Calculated properties

Formula, System, Functional, Remark, Result, observed
Fm-3m Rb2SnCl6(111) on R-3m Bi2Se3(0001), -, r2SCAN+rVV10, -, work of separation 0.22 J/m²; shortest distance across 3.46 Å; interface dipole -0.19 eV, -
amorphous HfO2 covered by crystalline Ti3Nb, -, r²SCAN, a learned potential made the glass; this method failed its lab check, effective work function 3.720 eV, -
Im-3m W(110) on I4/mcm CuAl2(110), -, r2SCAN+rVV10, -, work of separation 4.31 J/m²; shortest distance across 2.61 Å; contact potential 0.32 eV, -
Y(0001) on GaPO4(01−12) (berlinite structure), -, r2SCAN+rVV10 with HSE06 band edges, -, electron barrier 1.17 eV, -
MoSi2(110)/Si(111) interface with As substituted for Si, 0.49·10¹⁴ at./cm², r²SCAN, the contact is strongly strained; an idealized interface; this method failed its lab check, segregation energy (from the interior of Si) -0.61 eV; segregation energy (from the interior of MoSi2) -1.20 eV, -
"a-SiO2/largely crystalline HfO2 with a dipole layer of mixed oxide, 75% Nb plus 25% B", -, r2SCAN with HSE06's opening, a learned potential made the glass, calculated slab gap 4.196 eV, -
K(110) deposited on Hf-terminated SrHfO3(101) (orthorhombic perovskite structure), -, r2SCAN+rVV10 with HSE06 band edges, -, electron barrier 0.88 eV, -
cubic LuPd(100)/tetragonal GeO2(100) interface, -, r2SCAN+rVV10 with HSE06 band edges, this method failed a lab check: a barrier's change between two metals on one substrate, electron barrier -0.31 eV; hole barrier 4.06 eV, -
"cubic GaAs(100) covered by cubic ZnSe(100), coincidence cell 2", -, r2SCAN+rVV10 with HSE06 band edges, -, valence offset (film less substrate) -0.61 eV, "the interface of GaAs with ZnSe: valence band offset 0.96 eV (GaAs's edge is the higher, (110) face, crystalline ZnSe deposited on hot GaAs(110), photoemission)"
hexagonal BaAg5(10-10) grown on orthorhombic PdS2(001), -, r2SCAN+rVV10, -, shortest distance across 2.40 Å; interface dipole -1.99 eV, -
chlorine interstitial at the interface between CoSi2(001) and Si0.5Ge0.5(001), 0.81·10¹⁴ at./cm², r²SCAN, an idealized interface; this method failed its lab check, shift of the electron barrier (doped less clean) -0.01 eV, -
orthorhombic TiGe2(010)/PbFCl-type BaHCl(001) interface, -, r2SCAN+rVV10 with HSE06 band edges, this method failed a lab check: a barrier's change between two metals on one substrate, electron barrier 1.85 eV; hole barrier 2.58 eV, -
"amorphous Al2O3 covered by crystalline Ta, with 4.5 interfacial O atoms per nm²", -, r²SCAN, a learned potential made the glass; this method failed its lab check, effective work function 3.962 eV, -
P4/mmm TiAl(001) on Ia-3 Sc2O3(110), -, r2SCAN+rVV10, this method failed a lab check: work of separation, work of separation 2.06 J/m², -
stannite Cu2CdGeTe4(110) covered by rhombohedral KNdTe2(10-11), -, r2SCAN+rVV10 with HSE06 band edges, 4f levels left out, valence offset (film less substrate) -0.16 eV; conduction offset (film less substrate) 0.91 eV, -
O substituting for As at the In0.25Ga0.75As/GaAs(001) heterointerface, 1.56·10¹⁴ at./cm², r²SCAN, -, "energy relative to the main interface site (in place of As, in the interior of GaAs) 0.32 eV; energy relative to the main interface site (in place of As, in the eighth atomic layer of GaAs) 0.32 eV; energy relative to the main interface site (in place of As, in the fourth atomic layer of GaAs) 0.29 eV; energy relative to the main interface site (in place of As, in the second atomic layer of GaAs) 0.26 eV; energy relative to the main interface site (in place of As, in the first atomic layer of In0.25Ga0.75As) 0.00 eV; energy relative to the main interface site (in place of As, in the interior of In0.25Ga0.75As) -0.05 eV", -
BiOBr/GaS van der Waals heterostructure, -, r2SCAN+rVV10 with HSE06 band edges, -, electron barrier from the lower sheet into the upper -1.326 eV, -
NiAl(110) on KCl(110) (rock salt structure), -, r2SCAN+rVV10, -, spacing 2.72 Å, -
CsCl-type NdHg(100) grown on cubic ZnSe(100), -, r2SCAN+rVV10, this method failed a lab check: work of separation, work of separation 2.09 J/m², -
Au(001) deposited on MgTiO3(10−14) (ilmenite structure), -, r2SCAN+rVV10, this method failed a lab check: a work of adhesion's change between two substrates, work of separation 0.75 J/m²; work of adhesion (at most twice the metal's surface energy) 0.75 J/m²; contact angle 117 degrees, -
PdCoO2/CdTe(001), -, r²SCAN, -, interface energy -1.12 J/m², -
amorphous ZrO2 covered by largely disordered Pb3Ti, -, r²SCAN, a learned potential made the glass; this method failed its lab check, effective work function 3.977 eV, -
hexagonal Ta4AlC3(0001) grown on wurtz-stannite Cu2MgSiS4(010), -, r2SCAN+rVV10, -, shortest distance across 2.49 Å; interface dipole 0.56 eV, -
fcc Pt(100) grown on tetragonal PbClF(001), -, r2SCAN+rVV10, this method failed a lab check: work of separation, work of separation 0.94 J/m², -